DFT results

* double perovskite YNMO: r2SCAN+U effective mass of electrons 2.40 m_e
* NbAu [Cmme]: r2SCAN meta-GGA volume-specific absorption cross-section σ_abs/V of a small sphere in H₂O (400–700 nm) 14 μm²/μm³, volume-specific absorption cross-section σ_abs/V of a small sphere in H₂O (700–1350 nm) 4.1 μm²/μm³
* Na3Sr3BiSb2 [P-62m]: r2SCAN+rVV10 formation enthalpy -0.99 eV/atom
* La2PdIn2 [C2/m]: r2SCAN meta-GGA interband part of Im ε(ω) at a photon energy of 3 eV 8.9, interband part of Im ε(ω) at a photon energy of 5 eV 7.3
* BaCrP2O7 [P-1]: r2SCAN+U single-crystal elastic constant C24 -2.3 GPa, single-crystal elastic constant C25 13.7 GPa, single-crystal elastic constant C26 -6.0 GPa, single-crystal elastic constant C34 0.5 GPa, single-crystal elastic constant C35 -4.0 GPa, single-crystal elastic constant C36 -5.0 GPa
* DyNiAl4 [Cmcm]: r2SCAN meta-GGA volume 16.9 Å³ per atom
* Cs3CuCd2Cl9 [C2/m]: r2SCAN+U+rVV10 volume 27.1 Å³ per atom
* ZrTi2Ir2In3 [Amm2]: r2SCAN meta-GGA interband part of Im ε(ω) at a photon energy of 0.5 eV 43, interband part of Im ε(ω) at a photon energy of 0.75 eV 66, interband part of Im ε(ω) at a photon energy of 1 eV 53, interband part of Im ε(ω) at a photon energy of 1.25 eV 41, interband part of Im ε(ω) at a photon energy of 1.5 eV 42, interband part of Im ε(ω) at a photon energy of 2 eV 25